Computed values

Q: What does LDA give for orthorhombic KTlInTaSe$_4$ [I222]?
A: The enthalpy of mixing ΔH$_{mix}$ from the I$\bar{4}$2m end members KTl$_2$TaSe$_4$ and KIn$_2$TaSe$_4$ is -1.498 meV atom⁻¹.